Simulation summary

| Compound | Symmetry | System | Method | Result |
|---|---|---|---|---|
| WNa3O3F3 | R3 | uniaxially strained by -1.2% along [0001] | DFT-PBEsol | strain energy 0.321 meV atom⁻¹; applied uniaxial stress (σ > 0 for tension) -0.639 GPa |
| tantalum oxide Ta2O5 | Cmmm | +2.4% biaxial strain in (010), no Poisson relaxation | DFT-PBEsol | strain energy 27.80 meV atom⁻¹; average in-plane stress (tensile positive) 12.72 GPa |
| Pd-Pt-Ag compound Pd4PtAg4 | I4/mmm | uniaxially strained by -2% along [001] | PET-OMat-S (machine-learned potential) | strain energy 1.347 meV atom⁻¹; applied uniaxial stress (σ > 0 for tension) -1.176 GPa |
| α-cristobalite SiO2 | P41212 | +2% biaxial strain in the (110) plane | BEEF-vdW | strain energy 1.083 meV atom⁻¹; average in-plane stress (tensile positive) 1.000 GPa |